Simulation summary

When hexagonal Na3Sb (P63/mmc) (+1.2% biaxial strain in the (11-20) plane) is calculated with DFT (PBEsol), the E(ε) − E(0) is 0.553 meV/atom and the avg. in-plane stress (+ = tension) is 0.527 GPa. When the gadolinium yttrium germanide GdYGe<sub>2</sub> (Amm2) is calculated with PET-OMat-S (machine-learned potential), the atomic volume is 23 Å^3/atom. When intermetallic MoRu<sub>3</sub> (Imm2) (+1.5% uniaxial strain along [001], other dimensions held) is calculated with DFT (PBEsol), the density of states within about 0.2 eV of the Fermi energy is 0.857 states/eV per atom, the mean Fermi velocity ⟨v<sub>F</sub>⟩ is 4.875 10⁵ m/s, the E(ε) − E(0) is 5.061 meV/atom and the uniaxial stress (tension positive) is 7.933 GPa. We ran DFT (PBE) on the lanthanum scandium aluminum oxide La<sub>2</sub>ScAlO<sub>6</sub> (P4/mmm) and found that its hole effective mass (harmonic mean over directions) is 0.762 mₑ. When ordered Ni<sub>2</sub>In<sub>1.5</sub>Al<sub>1.5</sub> (P2/m) is calculated with DFT (PBE), the lattice constant a is 5.172 Å, the cell length b is 4.202 Å, the c is 7.389 Å, the ρ<sub>calc</sub> is 6.828 g/cm^3, the average nearest-neighbor distance ⟨d<sub>NN</sub>⟩ is 2.480 Å and the β angle of the conventional unit cell is 90.31 °. When PdPt3SiGe3 (Pm) is calculated with SevenNet-0 (machine-learned potential), the incompressibility is 136 GPa. We ran PBE+U on the lithium vanadium chromium fluoride Li<sub>6</sub>VCr<sub>2</sub>F<sub>18</sub> (P-3m1) and found that its atomic volume is 11 Å^3/atom. When the titanium molybdenum vanadium nitride TiMoVN<sub>3</sub> (Imm2) is calculated with r2SCAN meta-GGA, the atomic volume is 9 Å^3/atom. When ordered TlCl<sub>0.5</sub>Br<sub>0.5</sub> (P4/mmm) is calculated with DFT (PBEsol), the incompressibility is 22 GPa. We ran DFT (PBEsol) on Li<sub>6</sub>NBr<sub>3</sub> (Fm-3m) (at 12 GPa) (remark: without LO-TO splitting) and found that its maximum zone-center phonon frequency (no LO-TO splitting) is 842 cm-1. We ran DFT (PBE) on CdZn<sub>5</sub>S<sub>5</sub>Se (P3m1) and found that its elastic constant C<sub>13</sub> is 37.68 GPa, its elastic constant C<sub>33</sub> is 122.2 GPa, its elastic constant C<sub>44</sub> is 23.55 GPa, its Poisson's ratio (Voigt–Reuss–Hill average) is 0.307, its v<sub>L</sub> (polycrystal) is 4.819 km s⁻¹ and its polycrystalline shear wave velocity is 2.541 km s⁻¹. When ordered Ga<sub>0.5</sub>Al<sub>0.5</sub>As<sub>0.5</sub>Sb<sub>0.5</sub> (P3m1) is calculated with DFT (PBEsol), the Θ<sub>D</sub> (elastic) is 301.8 K.